First-principles data

a-InGaO (In:Ga = 1:5), Ga atom (bonded to 4 O; 2.76 Å from the defect) at an O vacancy holding one H (charge -1; as H on metal; the missing O was bonded to 1 In and 2 Ga; nearest metals In at 1.9 Å, Ga at 2.0 Å, Ga at 2.8 Å, Ga at 3.5 Å and Ga at 3.6 Å); LAK on r2SCAN geometries (remark: such values missed their lab check; a learned potential made the glass; it may ionize in a larger cell; metals trap two of the electrons, and in HSE06 such forms are almost never as stable as charge +1); C_Q (e²qQ/h) of ⁷¹Ga 19.7 MHz
α-Al2O3(0001) bearing 15.3 bridging OH per nm² (hydroxylated), reaction O-H* + PCl3 → O-PCl2* + HCl (first ligand exchange), in-plane supercell area of 1.37 nm²; transition-state theory on r2SCAN+rVV10 (remark: this method missed its lab check on barriers); log10(k/s⁻¹) from the adsorbed state at 300 °C 6.7; log10(k/s⁻¹) from the adsorbed state at 400 °C 7.6
first transition state of the HF2⁻ (with NH4⁺) cleavage of the Si-N bond in Si(CH3)(OH)2-NHSiH3, a cluster model of SiCN, in water, 3 further explicit waters, etchant at 1 mol/L, its parts already together, associative path; at this point: Si-F forms; B3LYP-D4/C-PCM; distance between the central Si and the leaving N 1.751 Å; imaginary frequency magnitude 121 cm^-1; interatomic distance r(Si-F) for the developing bond 2.207 Å; angle of the bond being formed to the leaving-group bond 82 °
clean RuAl(110) slab, N atom (in C8H24N4Ta; bonded to 2 C and Ta; N-C 1.45 Å, N-Ta 2.04 Å) of reacted Ta(NMe2)5 (split into C8H24N4Ta (on Al and Ru), C2H5N (on Al and Ru) and H (on Ru)), adsorbed at an areal density of 1.00/nm²; r2SCAN ΔSCF on r2SCAN+rVV10 geometries (remark: not checked against measurements; other products may be lower); initial-state part of the N 1s shift (relative to N bonded to 2 C and Ta in gaseous Ta(NMe2)5, a mean over 5 such atoms, after adding the adsorbate-free surface's work function) 1.76 eV
CH3* dissociation to CH2* + H* at the (100) surface of iridium; harmonic transition-state theory on r2SCAN+rVV10//rev-vdW-DF2 (remark: the same calculation in rev-vdW-DF2 missed its lab check on barriers); log10(k_f/s⁻¹) at 200 °C 12.3; log10(k_f/s⁻¹) at 300 °C 12.4; log10(k_f/s⁻¹) at 400 °C 12.5; base-10 logarithm of the per-site reverse rate constant in s⁻¹ at 300 °C and unit coverages 7.9
wurtzite AlN [P63mc], Ca on Al's site next to Ca on Al's site, charge +1, spin 3/2, about C1 symmetry, nucleus: Ca with 5 N at 2.17 to 2.89 Å, part of the defect, 2.22 Å from the atom with the most spin; PBEsol on HSE06 geometries (remark: the ground state is unsure; the isotropic part lacks core polarization); A_iso(⁴³Ca) 3.51 MHz; anisotropic ⁴³Ca hyperfine constant b (A∥ = a + 2b) -2.25 MHz
amorphous In-Ga oxide (In:Ga = 1:1), O atom (bonded to 1 In and 2 Ga; 2.53 Å from the defect) at an O vacancy holding one H (charge +1; as H on metal; the missing O was bonded to 1 In and 2 Ga; nearest metals Ga at 1.9 Å, In at 2.2 Å, Ga at 2.4 Å, Ga at 2.9 Å and Ga at 3.5 Å); r²SCAN (remark: such values missed their lab check; a learned potential made the glass); ¹⁷O quadrupolar coupling constant C_Q 6.31 MHz; η (EFG) 0.61
H in-diffusion at Si-terminated ZrSi2(021), axes c < a < b, 1.6 H atoms/nm², from its most stable site on the surface to that up to 2.58 Å deep, no tunneling; rev-vdW-DF2 + harmonic transition-state theory (remark: not checked against measurements); base-10 logarithm of the rate constant in s⁻¹ at 200 °C 4.1; base-10 logarithm of the rate constant in s⁻¹ at 300 °C 5.7; base-10 logarithm of the rate constant in s⁻¹ at 400 °C 6.8
diamond (C), Si-vacancy complex, charge 0, spin 1, about D3d symmetry, nucleus: C with 4 C at 1.54 to 1.56 Å, 1.54 Å from the atom with the most spin, mean of 6 alike; r2SCAN on HSE06 geometries (remark: in a test radical the isotropic part was over 25% off the all-electron value); isotropic ¹³C hyperfine coupling constant -3.76 MHz; b(¹³C) (where A∥ = a + 2b) 0.46 MHz
GaAs, defect pair of a substitutional Si impurity at the Ga site and an interstitial H atom, charge +1, spin 1/2, about C3v symmetry, nucleus: Si with 1 H at 1.54 Å and 3 As at 2.36 Å, part of the defect, 3.4 Å from the atom with the most spin; r2SCAN on HSE06 geometries (remark: this charge is never the stable one); spin-up minus spin-down electron count in the atom's Voronoi cell 0.138 electrons
cubic Y2O3, defect pair of a substitutional Zr impurity at the Y site and an interstitial H atom, charge -1, spin 1/2, on the Y site with 6 O at a mean 2.28 Å, about C1 symmetry, nucleus: Y with 6 O at 2.25 to 2.36 Å, 3.78 Å from the atom with the most spin; r2SCAN on HSE06 geometries (remark: hardly checked against measurements for such a metal; the isotropic part lacks core polarization); isotropic HFCC of ⁸⁹Y -1.15 MHz; anisotropic ⁸⁹Y hyperfine parameter b (A∥ = a + 2b) -1.50 MHz
α-quartz SiO2 [P3221], Hf on Si's site next to Hf on Si's site, charge -1, spin 1/2, about C1 symmetry, nucleus: Hf with 4 O at 1.93 to 1.96 Å, part of the defect, 3.04 Å from the atom with the most spin; HSE (remark: hardly checked against measurements for such a metal; the orbital term is left out, and may be large; the isotropic part lacks core polarization); ¹⁷⁷Hf A-tensor eigenvalue of smallest magnitude 158 MHz; ¹⁷⁷Hf principal hyperfine coupling constant (middle by magnitude) 166 MHz; principal component of A(¹⁷⁷Hf) with the largest absolute value 209 MHz
hydroxylated m-HfO2(001) slab with 7.6 bridge-bonded OH per nm² of surface, Cl atom (in Cl5Si2; bonded to Si; Cl-Si 2.23 Å) of the adsorbed product of the step O-H* + Si2Cl6 → O-Si(SiCl3)Cl2* + HCl (SiCl3 = trichlorosilyl), adsorbed at an areal density of 0.95/nm²; r2SCAN+rVV10 (remark: the product may have lower forms); height relative to the topmost heavy atom of the surface before adsorption 2.0 Å
NO adsorbed at Ru(0001) with 1.9 nm⁻² of pre-adsorbed chd, 1.59 nm² cell, chd: 1,3-cyclohexadiene; RPBE//rev-vdW-DF2 (remark: the same calculation in rev-vdW-DF2 missed its lab check on clean surfaces); chemisorption or physisorption energy (negative if bound) -2.17 eV
HfSiO4 [I41/amd], interstitial Ta atom; HSE (remark: a lower state may be missing; spin-orbit coupling matters here, and is left out; less sure for a partly filled d or f shell; an unsure finite-size correction; the host's gap may be too narrow; this method missed its lab check); charge-state transition level (+5/+4) referenced to the VBM 2.30 eV; charge-state transition level (+5/+4) under the CBM 4.94 eV
gaseous Mo(CO)6, name: hexacarbonylmolybdenum; binary-encounter-Bethe (BEB) theory on G0W0 levels//ωB97X-D3(BJ) (remark: not checked against measurements); peak total electron-impact ionisation cross-section 23.6 Å²; electron energy E_max at peak ionization cross section 88 eV
the reaction W(C2H5)Cl4* + H* → WCl4* + C2H6* on W(110); RPBE//rev-vdW-DF2 (remark: this method puts whole depositions too far uphill); Δ_rE for separately adsorbed species 0.00 eV
a-InZnO (In:Zn = 1:2), O atom (bonded to 4 In; 3.83 Å from the defect) at an O vacancy with one H 2.9 Å away (charge -1; as H on metal; the missing O was bonded to 1 In and 3 Zn; the metals nearest to the vacant site are Zn at 1.5 Å, Zn at 1.6 Å, Zn at 1.9 Å, In at 2.7 Å and In at 2.9 Å); LAK on r2SCAN geometries (remark: such values missed their lab check; a learned potential made the glass; metals trap two of the electrons, and in HSE06 such forms are almost never as stable as charge +1); ¹⁷O quadrupolar coupling constant C_Q -0.77 MHz
surface reaction Co(CO)3(NO)(ads) → Co(CO)3(ads) + NO(ads) on Co/Si-terminated CoSi(100) with preadsorbed Si at a coverage of 13.7 nm⁻², in-plane cell area 1.17 nm²; rev-vdW-DF2 (remark: this method missed its lab check on clean surfaces' barriers; an adsorbed state may be short-lived; the surface itself rearranges); E_TS − E_IS, with the adsorbed reactant as initial state 0.38 eV
bare Mo(110), C atom (bonded to H and 2 C, and to Mo of the surface; one of 2 alike) of intact adsorbed Ru(EtCp)2, coverage 0.89 per nm²; r2SCAN+rVV10 (remark: partly dissociated, with a bond stretched by over 18%); d_C-H 1.09 Å; minimum C–C bond length 1.44 Å; upper end of the C–C bond-length range 1.51 Å; C–Mo(surf) bond length 2.29 Å; height relative to the topmost heavy atom of the surface before adsorption 2.3 Å
originally bare ZrN(100) in which 7.2 N per nm² were replaced by 3 F apiece, removal of one surface atom as ZrF4(g), surface area of 0.84 nm² per cell; RPBE//r2SCAN+rVV10 (remark: not checked against measurements; a rebuilt layer, which a real surface needn't reach; an upper bound; its electronic state is in doubt); removal energy at the easiest site found, with any ligands taken from the surface -0.50 eV
post-reactive complex for InHF2 + AlH3 → InH2F + AlH2F (ligand exchange, gas phase), S = 0; PW6B95-D3(BJ)//ωB97X-D3(BJ) (remark: not checked against measurements); ΔH(298 K) relative to separated reactants -339.7 kJ/mol
gas-phase dissociative electron attachment e⁻ + LaCl2(NHtBu) → LaCl2⁻ + NHtBu; B2GP-PLYP-D3(BJ)//ωB97X-D3(BJ) (remark: not checked against measurements); thermochemical threshold at 0 K 2.75 eV
gas-phase silylation transition structure for Sc(N(CH3)2)3 + Si2H6 → Sc(N(CH3)2)2(SiH3) + SiH3N(CH3)2, step 2 of the 2-step singlet mechanism; ωB97X-D3(BJ); silicon–nitrogen distance for the bond that the reaction forms 1.88 Å; Si-N Mayer bond order (bond formed by the reaction) 0.69
(2×1)-reconstructed Ge(100) with one H on every dimer atom after H→Br exchange of 1.6 per nm², reaction H(surface) + 1/2 Br2(g) → Br(surface) + 1/2 H2(g), surface area of 1.28 nm² per cell; RPBE//r2SCAN+rVV10 (remark: r2SCAN+rVV10 missed its lab check on metals); ΔE_r averaged over coverage from 0 to this value -1.20 eV
tetragonal SrTiO3, substitutional Ag impurity at the Ti site, M_tot = 1 μ_B at q = -2, M_tot = 0 μ_B at q = -3; HSE06 + one-dimensional multiphonon theory (remark: depends on the cell's size; may include a distortion of the host itself; such values missed their lab check badly, and real capture can be far faster); σ_n (direct multiphonon, 300 K, q = -2) 7.4e-16 cm²; σ_n (direct multiphonon, 150 K, q = -2) 9.1e-16 cm²; σ_n (direct multiphonon, 450 K, q = -2) 6.2e-16 cm²; direct multiphonon rate coefficient for electron capture at T = 300 K into the defect with initial charge q = -2 8.5e-09 cm³/s; local Arrhenius activation energy of the electron-capture cross-section σ_n at about 300 K, trap charge -2 before capture -0.01 eV
4H-SiC, defect pair of a substitutional vanadium impurity at the Si site and a Si vacancy defect, 4H polytype, charge -2, spin 1/2, on the hexagonal site of Si and the quasi-cubic site of Si, about C1 symmetry, nucleus: V with 4 C at 1.77 to 2.08 Å, part of the defect, 4.38 Å from the atom with the most spin; DD-PBE0 on HSE06 geometries (remark: transition-metal guests' couplings missed their lab check; the ground state is unsure; the orbital term is left out, and may be large); Fermi contact contribution to the ⁵¹V hyperfine coupling 1.11 MHz; ⁵¹V anisotropic hyperfine coupling constant b (A_∥ = A_iso + 2b) 3.09 MHz
Mg5/Ta(110), lowest-energy structure found, unreacted with the surface; GGA-PBEsol (remark: the same calculation in r2SCAN+rVV10 missed its lab check); island binding energy per atom with respect to well-separated adatoms (> 0 if bound) 0.01 eV; formation energy per metal atom (reference: bulk metal) -0.44 eV; binding energy per atom relative to free atoms (positive = bound) 2.16 eV; energy to split into supported clusters of 3 and 2 atoms 0.14 eV
cleavage of the Ta–O bond by aqueous HF2⁻ in the TaO(OH)2-OTaO(OH)2 cluster model of Ta2O5, 3 additional explicit waters, etchant concentration 1 mol L⁻¹, via initial coordination of the entering ligand to the metal, not the lowest route located; LC-ωPBE-D3(BJ)/SMD//B3LYP-D4 (remark: this method missed its lab check; the metal has fewer neighbors than in many solids, so may react far more easily than its film; the metal may hold too few waters; ωB97M-V's barriers on metals are below measured ones; forms with a further bridge, which can be much lower, were left out); maximum Gibbs energy rise from the reactants or any minimum to a later transition state at 25 °C 67.5 kJ/mol
HfZrO4 [Pc], defect pair of a substitutional La impurity at the Hf site and an O vacancy defect, polar orthorhombic phase, Hf and Zr in alternate (001) planes, charge 0, spin 1/2, on the O site with 2 Hf and 1 Zr at a mean 2.11 Å, about C1 symmetry, nucleus: Zr with 6 O at 2.04 to 2.23 Å, with the most spin; HSE (remark: the isotropic part is numerically unsure by about 3 MHz; the isotropic part lacks core polarization); ⁹¹Zr isotropic hyperfine coupling constant -97.5 MHz
Al on Si's site with added H near the interface of nitrided SiO2 on 4H-SiC(11-20), 2.1 Å on the 4H-SiC side of interface 1; HSE (remark: one site in one model; its depth differs with its charge); total spin moment in charge state -2 0.00 μB
epitaxial Al0.25Ga0.75N constrained to the in-plane lattice of its GaN(0001) substrate, N atom (bonded to 4 Ga at 1.94 to 1.96 Å; 3.2 Å from the defect's centre; 4.2 Å into the GaN from the interface at the Ga face (0001) of GaN) at an N vacancy (charge 0; spin moment 1 μB; 4.2 Å into the GaN from the interface at the Ga face (0001) of GaN) in a stack; PBEsol ΔSCF on HSE06 geometries (remark: atoms' shifts narrowly missed their lab check; one small model of the interface; the alloy is an ordered stand-in); initial-state component of the N 1s binding-energy shift, referenced to the average peak position inside the pristine GaN 0.04 eV; N 1s final-state shift vs. the average peak position in the interior of the pristine GaN -0.15 eV